Calculated properties

* the reaction Si2H6* → SiH3SiH2* + H* on Ru(0001) precovered with 11.8 F per nm², 1.02 nm² cell: rev-vdW-DF2 (remark: this method missed its lab check on clean surfaces' barriers; the barrier may be too high, as the path starts above the reactants' lowest state; any barrier to entering the layer is left out; an earlier saddle may be higher) saddle-point energy with respect to the gaseous reactant -0.75 eV